Calculated properties

* LiMn2O4 [Imma]: r2SCAN calculated band gap on the k-point mesh, which may exceed the true gap (0 if below 0.1 eV) 0.34 eV
* Mn5Fe5Si6 [Amm2]: PBE calculated band gap on the k-point mesh, which may exceed the true gap (0 if below 0.1 eV) 0.00 eV
* orthorhombic NaSrCo2F7 [Imma]: PBE+U calculated band gap on the k-point mesh, which may exceed the true gap (0 if below 0.1 eV) 3.25 eV
* KCoGaF6 [Imma]: PBE+U calculated band gap on the k-point mesh, which may exceed the true gap (0 if below 0.1 eV) 3.12 eV